With r2SCAN, we obtain for a substitutional boron impurity at the silicon site paired with a substitutional magnesium impurity at the silicon site in α-quartz SiO2 (in its lowest form at each charge) (remark: the supercell may bias an open shell's anisotropy; not checked against measurements) a biaxial strain coefficient of the formation energy ((001) plane, tensile strain positive) in charge state -2, Fermi energy at the valence-band maximum of -36 meV/%, a strain derivative of the defect formation energy for uniaxial stress along [100] (tensile strain positive), charge state -2, E_F at the VBM, minimum over defect orientations of -44 meV/% and a max ∂E_form/∂ε for [100] uniaxial stress, tension positive, maximum taken over orientations, charge state q = -2, ε_F = VBM of 28 meV/%.

Calculations on Zn on Ga's site next to interstitial H in β-Ga2O3 in C2/m (in its lowest form at each charge) with HSE06 (remark: the supercell may bias an open shell's anisotropy; not checked against measurements) yield a biaxial strain coefficient of the formation energy ((001) plane, tensile strain positive) in charge state +1, Fermi energy at the valence-band maximum of -118 meV/% and a strain sensitivity of the charged-state formation energy at the VBM, q = +1, uniaxial tensile stress along [100], signed per unit tensile strain of -60 meV/%.